Calculated properties

formula	space group	case	functional	remark	result
AgRaNaAs2	#22	-	PBEsol	-	Debye temperature from elastic constants 225.4 K
(110) SnInAg surface	#216	4.7 Å film	HSE06	doubtful: it includes the strain energy of another functional's geometry	E_surf 0.5 J/m2
HgAg2Br4	#121	-	HSE06	-	E_f -0.6 eV/atom
(001) MoW5V6 surface	#71	19.3 Å film	BEEF-vdW	doubtful: it includes the strain energy of another functional's geometry	E_surf 3.0 J/m2
AlIrTa	#189	-	PET-MAD-S 1.6 (machine-learned potential)	-	E_f -0.7 eV/atom
Ge2SbS3	#2	Va_Sb⁰, 36-atom cell, from the pure elements	LDA	doubtful: it includes the strain energy of another functional's geometry	E_form 0.5 eV
(110) CrMg2SrN4 surface	#31	8.8 Å film	PBEsol	-	E_surf 1.0 J/m2
Zr2TiMoC4	P-1	P substituting for C (next to 2 Mo, 1 Ti and 3 Zr), 1 in 16	HISS	-	D(E) averaged from about 0.4 eV below to about 0.4 eV above EF 0.178 states/eV per atom
ordered Li2BeSn0.25Ge0.75	#215	-	r2SCAN	-	atomic volume 13 Å³ per atom
(100) ordered PbS0.8Se0.2 surface	#87	9.4 Å film	r2SCAN	-	IP 4.7 eV
Pt2Ni2Ru2TiTa	#65	-	MACE-MPA-0 (machine-learned potential)	-	atomic volume 14 Å³ per atom
Ta3TeI7	#186	2D sheet, 2 layers	r2SCAN+D3(BJ)	-	average nearest-neighbor distance ⟨dNN⟩ 2.809 Å; thickness between the outermost atoms 11.04 Å; average interlayer distance d 7.069 Å